Simulation summary

RhPt$_3$Sn intermetallic (space group Cmcm, #63) / DFT (r2SCAN) / DOS at E$_F$ 0.76 per eV per atom
LaCu$_3$Se$_3$ (lanthanum copper selenide) (space group P$\bar{3}$1m, #162) / DFT (r2SCAN) / basal-plane hole effective mass 0.53 m₀ / hole mass parallel to the c-axis 1.1 m₀
C$_{22}$H$_{14}$Cl$_2$F$_4$N$_6$O$_2$Zn (space group C2, #5) / r2SCAN+rVV10 / electron effective mass for density of states calculations 8.3 m₀ / N$_c$ at 300 K 6e+20 cm⁻³ / energy separation to the next conduction band 0.06 eV / hole effective mass m$_p$* 11 m₀ / DOS effective mass m*$_{DOS}$ (holes) 11 m₀ / N$_V$ (300 K) 9.4e+20 cm⁻³
GdFe2B2 (space group I4/mmm) / DFT (r2SCAN) / volume 12 A^3/atom
Y2RhIrAl (space group Imm2) / DFT (r2SCAN) / EFG tensor eigenvalue V$_{zz}$ for Y -5.97 ×10²¹ V/m² / EFG asymmetry parameter η at the Y site 0.36 / EFG tensor eigenvalue V$_{zz}$ for Rh -16.8 ×10²¹ V/m² / EFG asymmetry parameter η at the Rh site 0.62 / EFG tensor eigenvalue V$_{zz}$ for Al 4.56 ×10²¹ V/m² / EFG asymmetry parameter η at the Al site 0.54
TlCu5V3O13 (space group P-1) / DFT (r2SCAN) / d$_{NN}$(V–O) 1.66 Å / d$_{NN}$(Cu–O) 1.87 Å / d$_{NN}$(Tl–O) 2.77 Å
Ca$_4$Al$_3$Ge (calcium aluminum germanide) (space group Pmm2, #25) / DFT (r2SCAN) / absorptive part of the interband relative permittivity at 3 eV 9.3 / absorptive part of the interband relative permittivity at 5 eV 6.0
C$_8$H$_{11}$NO$_3$S$_2$ (space group P$\bar{1}$, #2) / r2SCAN+rVV10 / energy separation ΔE to the next valence band 0.26 eV
Mn$_3$Ir intermetallic (space group P4/mmm, #123) / DFT (r2SCAN) / absorptive part of the interband relative permittivity at 0.5 eV 22 / absorptive part of the interband relative permittivity at 0.75 eV 24 / absorptive part of the interband relative permittivity at 1 eV 19 / absorptive part of the interband relative permittivity at 1.25 eV 26 / absorptive part of the interband relative permittivity at 1.5 eV 40 / absorptive part of the interband relative permittivity at 2 eV 33
C$_{19}$H$_{17}$ClO (space group P2$_1$, #4) / r2SCAN+rVV10 shifted to the HSE06 gap / direct absorption edge (α = 1 μm⁻¹) 4.12 eV / calculated absorption onset energy minus bandgap 0.00 eV / direct absorption edge (α = 10 μm⁻¹) 4.16 eV / α$_{dir}$(589 nm) 0.00 per μm / ideal solar cell efficiency for a 0.5 μm thick absorber with direct absorption only 0.0 %
Ca2Ni3RhSn4 (space group P-4m2) / DFT (r2SCAN) / enthalpy of formation -0.5 eV/atom
Rh$_2$Pd$_4$Pt$_5$ intermetallic (space group C2/m, #12) / DFT (r2SCAN) / DOS at E$_F$ 1.13 per eV per atom